First-principles data

In₅Ga₂P₅As₂ [Cm, No. 8], Zn(In) (site 1 of 5), substituted fraction x = 1/15
functional: DFT-HSE06
calculated gap between filled and empty levels: 0.000 eV